Computed values

Crystal & Functional & Remark & Rate per path of hopping along the step's foot (25 °C) [s⁻¹] & Rate per path of hopping along the step's foot (100 °C) [s⁻¹] & Rate per path of hopping along the step's foot (250 °C) [s⁻¹] & Rate per path of hopping along the step's foot (400 °C) [s⁻¹] \\
\hline
Mn/Ag(111) (single adatom, B step, triangular microfacet) & transition-state theory on RPBE with r2SCAN+rVV10's prefactor & the same calculation in r2SCAN+rVV10 missed its lab check on barriers & 6.7e+08 & 3.3e+09 & 2e+10 & 5.6e+10 \\
a single Bi adatom at a B step (with a triangular microfacet) of Ir(111) & transition-state theory on r2SCAN+rVV10 & this method missed its lab check on barriers & 33 & 4300 & 1.1e+06 & 2.4e+07 \\
Pd/Rh(111) (single adatom, B step, triangular microfacet) & transition-state theory on RPBE with PBEsol's prefactor & the same calculation in r2SCAN+rVV10 missed its lab check on barriers & 5500 & 280000 & 2.6e+07 & 3.1e+08 \\
single antimony adatom at a close-packed step of Pt(100) & transition-state theory on RPBE with r2SCAN+rVV10's prefactor & the same calculation in r2SCAN+rVV10 missed its lab check on barriers & 280 & 29000 & 5.7e+06 & 1.1e+08 \\
isolated In adatom at the A step of stepped Re(0001) (square microfacet) & transition-state theory on RPBE with r2SCAN+rVV10's prefactor & the same calculation in r2SCAN+rVV10 missed its lab check on barriers & 8.2e+07 & 6.5e+08 & 6.9e+09 & 2.6e+10 \\
Ta/Ru(0001) (single adatom, B step, triangular microfacet) & transition-state theory on r2SCAN+rVV10 with PBEsol's prefactor & this method missed its lab check on barriers; the slab's magnetism may be an artefact & 1.9 & 480 & 260000 & 8.7e+06 \\
isolated Ti adatom at the A step of stepped Pd(111) (square microfacet) & transition-state theory on r2SCAN+rVV10 with PBEsol's prefactor & this method missed its lab check on barriers; the adatom is metastable, as it's lower once it enters or rearranges the surface; the slab's magnetism may be an artefact & 50 & 8200 & 2.7e+06 & 6.8e+07 \\
single tungsten adatom at a close-packed step of V(110) & transition-state theory on PBEsol & the same calculation in r2SCAN+rVV10 missed its lab check on barriers; the adatom is metastable, as it's lower once it enters or rearranges the surface & 5.5e+06 & 7e+07 & 1.3e+09 & 6.3e+09 \\